| Crystal | Space group | Functional | Maximum local magnetic moment [Bohr magnetons] | Magnetisation μ<sub>0M</sub> [T] | Magnetic energy difference ΔE = E<sub>other</sub> − E<sub>FM</sub> (lowest-energy other order) [meV per magnetic atom] |
|---|---|---|---|---|---|
| Gd2S3 | Pnma | r²SCAN | 6.98 | 0.00 | -4 |